Simulation summary

| Crystal | Symmetry | Functional | Remark | Energy of formation [eV/atom] |
|---|---|---|---|---|
| BaPtTeO6 | P312 | DFT (PBEsol) | - | -1.53 |
| intermetallic VRuCu2 | P4/mmm | vdW-DF-cx | doubtful: it includes the strain energy of another functional's geometry | 0.02 |
| InAl2NSb2 | Cm | r2SCAN meta-GGA | - | -0.31 |
| SrPbZrVO6 | F-43m | r2SCAN meta-GGA | - | -2.87 |